* cubic YRhTe (space group F-43m): LDA (remark: without LO-TO splitting) highest zone-center phonon frequency 195 cm-1
* PdCu4Sb (space group F-43m), at 8 GPa: MACE-MPA-0 (machine-learned potential) (remark: without LO-TO splitting) highest zone-center phonon frequency 330 cm-1
* tetragonal AgCoB (space group P4/nmm): PET-OMat-S (machine-learned potential) (remark: without LO-TO splitting) highest zone-center phonon frequency 550 cm-1
* monoclinic ordered Ga₀.₅Al₀.₅BSb₂ (space group Cm): SevenNet-0 (machine-learned potential) (remark: without LO-TO splitting) highest zone-center phonon frequency 511 cm-1
* rhombohedral ordered Mg₀.₅Hg₀.₅S₀.₇₅Se₀.₂₅ (space group R3m), -3% biaxial strain in the (11-20) plane, other dimensions held: r2SCAN (remark: without LO-TO splitting) highest zone-center phonon frequency 387 cm-1
* cubic N₂H₈AtCl (space group F-43m), at 6 GPa: r2SCAN (remark: doubtful: two programs disagree under PBEsol; without LO-TO splitting) highest zone-center phonon frequency 3231 cm-1
* rhombohedral PdPbF₆ (space group R-3), +2% biaxial strain in the (0001) plane, other dimensions held: PBEsol (remark: without LO-TO splitting) highest zone-center phonon frequency 539 cm-1
* tetragonal SrAgF₄ (space group I4/mcm), on the lattice of CaAgF4: PET-MAD-S 1.6 (machine-learned potential) (remark: without LO-TO splitting) highest zone-center phonon frequency 465 cm-1
* hexagonal ZrSe₂ (space group P6₃mc), on the lattice of TiSe2: rVV10 (remark: without LO-TO splitting) highest zone-center phonon frequency 277 cm-1
* MgLuNO (space group P4/mmm): PET-OMAD-S (machine-learned potential) (remark: without LO-TO splitting) highest zone-center phonon frequency 515 cm-1
* monoclinic MoNi (space group P2₁/m): r2SCAN (remark: without LO-TO splitting) highest zone-center phonon frequency 275 cm-1
* orthorhombic ordered Sr₀.₅Ca₀.₅Mn₂Ge₂ (space group Cmmm): PET-OMat-S (machine-learned potential) (remark: without LO-TO splitting) highest zone-center phonon frequency 274 cm-1